Calculated properties

formula  space group  case  method  remark  result  measured
Co9WTa2  -  film, in (0001) orientation,, about 12 Å thick ({111} on the underlying cubic axes)  PBEsol  -  work function Φ 5.1 eV  -
Sc6O  P-31m  -  PBEsol  -  density of states within about 0.4 eV of the Fermi energy 1.385 states/eV per atom  -
Rb3As2  C2/c  -  MACE-MPA-0 (machine-learned potential)  without LO-TO splitting  highest-frequency Γ mode without LO–TO splitting 246 cm⁻¹  -
Pd8MnV2  -  film, in (100) orientation,, about 13 Å thick (on the ordered crystal's own axes), with Ni for the outermost Pd  PBEsol  doubtful  work function Φ 4.0 eV  -
Ga2InPSb2  Cm  -  r2SCAN  -  ΔHf -0.3 eV per atom  -
(010) Au2Pd2Ca7 surface  Imm2  22.9 Å film  PBEsol  -  work function Φ 3.1 eV  -
Sr3V2O8  R-3m  Bi substituting for V, 1 in 4  r2SCAN  -  lattice constant a 5.745 Å; unit cell dimension c 20.17 Å; mean distance between the dopant and its 4 nearest neighbours 1.960 Å; per-atom volume change ΔV/V0 5.179 %  -
ZnO  R3m  neutral vacant zinc site (VZn) (site 2 of 3), 24-atom cell  HSE06  -  calculated largest energy gap near the Fermi level 1.718 eV; calculated gap between the highest occupied and lowest unoccupied levels 0.185 eV; net magnetic moment of the simulation cell (spin only) 2 μB; maximum site-projected spin moment 0.521 μB  undoped ZnO (phase not stated): band gap 3.4 eV (Zn-excess phosphor)